According to B2GP-PLYP-D3(BJ)//ωB97X-D3(BJ), gaseous CoBr2⁺ (quintet, cation of: cobalt dibromide) (remark: the triplet is spin-contaminated, so the true gap may differ much; a ground state's spin is unsure) has a triplet–quintet electronic energy gap, E(triplet) − E(quintet) of 0.52 eV. According to ωB97M-V//ωB97X-D3(BJ), gaseous VBr2⁻ (quintet, anion of: vanadium dibromide) has a triplet–quintet electronic energy gap, E(triplet) − E(quintet) of 0.32 eV. At the B2GP-PLYP-D3(BJ)//ωB97X-D3(BJ) level, gaseous CoCl2(NH3)⁺ (quintet, cation of: amminedichlorocobalt) (remark: the triplet is spin-contaminated, so the true gap may differ much) shows a triplet–quintet electronic energy gap, E(triplet) − E(quintet) of 0.55 eV. According to r2SCAN-D4//ωB97X-D3(BJ), gaseous Ru(OH)⁻ (quintet, anion of: hydroxoruthenium) (remark: the triplet is spin-contaminated, so the true gap may differ much; a ground state's spin is unsure) has a triplet–quintet electronic energy gap, E(triplet) − E(quintet) of 0.23 eV. According to r2SCAN-D4//ωB97X-D3(BJ), gaseous Mo(acac)⁻ (quintet, anion of: (acetylacetonato)molybdenum) (remark: the triplet is spin-contaminated, so the true gap may differ much; a ground state's spin is unsure) has a triplet–quintet electronic energy gap, E(triplet) − E(quintet) of 0.19 eV. At the ωB97M-V//ωB97X-D3(BJ) level, gaseous MnCp(OH)⁺ (quintet, cation of: (cyclopentadienyl)(hydroxo)manganese) shows a triplet–quintet electronic energy gap, E(triplet) − E(quintet) of 0.50 eV. According to ωB97M-V//ωB97X-D3(BJ), gaseous Nb(SH)2⁻ (quintet, anion of: bis(sulfanyl)niobium) (remark: a ground state's spin is unsure) has a triplet–quintet electronic energy gap, E(triplet) − E(quintet) of 0.02 eV. At the PBE0-D3(BJ)//ωB97X-D3(BJ) level, gaseous CoCl2(C2H4)⁺ (quintet, cation of: dichloro(ethylene)cobalt) (remark: the triplet is spin-contaminated, so the true gap may differ much; a ground state's spin is unsure) shows a triplet–quintet electronic energy gap, E(triplet) − E(quintet) of 0.04 eV. According to ωB97M-V//ωB97X-D3(BJ), gaseous CoCl2⁺ (quintet, cation of: cobalt dichloride) (remark: the triplet is spin-contaminated, so the true gap may differ much) has a triplet–quintet electronic energy gap, E(triplet) − E(quintet) of 0.52 eV. According to PBE0-D3(BJ)//ωB97X-D3(BJ), gaseous RuHCl (name: chlorohydridoruthenium) (remark: a ground state's spin is unsure) has a triplet–quintet electronic energy gap, E(triplet) − E(quintet) of 0.07 eV. At the r2SCAN-D4//ωB97X-D3(BJ) level, gaseous Mo(PF3) (name: (trifluorophosphine)molybdenum) (remark: the triplet is spin-contaminated, so the true gap may differ much; a ground state's spin is unsure) shows a triplet–quintet electronic energy gap, E(triplet) − E(quintet) of 0.60 eV. At the ωB97M-V//ωB97X-D3(BJ) level, gaseous Mo(iPrCp)H2⁻ (quintet, anion of: dihydrido(isopropylcyclopentadienyl)molybdenum) (remark: a ground state's spin is unsure) shows a triplet–quintet electronic energy gap, E(triplet) − E(quintet) of 0.10 eV.